First-principles data

Crystal & Symmetry & Case & Functional & Substitution energy E_sub [eV] \\
\hline
SiGe & Cm & Al substituting for Si (site 2 of 4), 1 in 16 & GGA-PBEsol & 0.57 \\